Computed values

Task: estimate the HSE06 hybrid DFT result for a neutral Cu-on-Ag antisite in CaAgCu4 [F-43m] (24-atom cell, from the pure elements) (remark: doubtful: it includes the strain energy of another functional's geometry).
Answer: E$_{form}$ 0.34 eV

Task: estimate the HSEsol result for a (101) slab of Cu$_{2}$ZnBr$_{4}$ [I$\bar{4}$2m] (14.9 Å film).
Answer: electron affinity (EA) 3.63 eV

Q: What does HSE06 hybrid DFT give for Ca$_{6}$ZnAl [C2/m]?
A: The density of states within about 0.4 eV of the Fermi energy is 0.622 states/eV per atom.

Q: What does HSE06 hybrid DFT give for a (111) film of CoPt3 (about 11 Å thick, with Ti for the outermost Co)?
A: The net magnetic moment μ is 0.53 μB per atom.

Q: What does rVV10 give for an As atom occupying a Si lattice site in UOs$_{2}$Si$_{2}$ [Fmmm] (1 in 16) (remark: doubtful: it includes the strain energy of another functional's geometry)?
A: The substitution energy is 0.96 eV.

Task: estimate the DFT-LDA result for a sheet of Ag$_{2}$MoBr$_{6}$.
Answer: density of states within about 0.4 eV of the Fermi energy 0.488 states/eV per atom, degree of spin polarisation around E$_{F}$ 71.92 % and maximum local spin moment 1.828 μB

Q: What does r2SCAN+D3(BJ)-ATM give for a sheet of ScBiTe3 (remark: doubtful)?
A: The VBM depth below vacuum is 6.17 eV.

Task: estimate the TM result for a neutral Ag vacancy (site 2 of 2) in Mg5LaAg4 [P4/mmm] (40-atom cell).
Answer: density of states within about 0.4 eV of the Fermi energy 0.472 states/eV per atom

Task: estimate the DFT (PBEsol) result for a neutral Ge antisite on the Ca site (8-fold site) in Ca$_{4}$Ag$_{3}$Ge [R$\bar{3}$m] (32-atom cell, from the pure elements).
Answer: E$_{form}$ 1.15 eV

Q: What does DFT (PBEsol) give for PdNi$_{2}$B [Cmcm]?
A: The density of states within about 0.2 eV of the Fermi energy is 0.639 states/eV per atom, the Hill shear modulus is 62.34 GPa, the Young's modulus (Voigt–Reuss–Hill average) is 171.9 GPa, the Hill-averaged Poisson ratio is 0.379, the longitudinal sound velocity v$_{l}$ (polycrystalline) is 5.771 km/s and the shear sound speed (polycrystalline) is 2.548 km/s.

Task: estimate the DFT-LDA result for a neutral vacancy on the Te sublattice (site 1 of 4) in SnGe$_{6}$Se$_{3}$Te$_{4}$ [Cm] (42-atom cell).
Answer: computed gap between the highest occupied and lowest unoccupied levels 0.000 eV

Task: estimate the DFT (PBEsol) result for In substituting for Ge in Ge3P4 [P-43m] (1 in 24).
Answer: substitution energy 0.48 eV

Task: estimate the rev-vdW-DF2 result for a neutral vacancy on the Ge sublattice (8-fold site) in ZrSi2-type HfGe$_{2}$ (30-atom cell, Hf-rich) (remark: doubtful: it includes the strain energy of another functional's geometry).
Answer: E$_{form}$ -0.03 eV

Q: What does HSE06 hybrid DFT give for the (001) face of Bi2Ir [C2/m, monoclinic] (film thickness 11.7 Å)?
A: The computed band-gap energy is 0.00 eV.
Experiment gives bulk Bi2Ir (phase not stated) a band gap of 0 eV (a metal, no gap).

Q: What does r2SCAN meta-GGA give for a (010) slab of ZrCoSi [Pnma] (5.7 Å film)?
A: The WF is 4.21 eV.

Q: What does SevenNet-0 (machine-learned potential) give for BiAlO$_{3}$ [Pcca]?
A: The average volume per atom is 13.9 Å3/atom.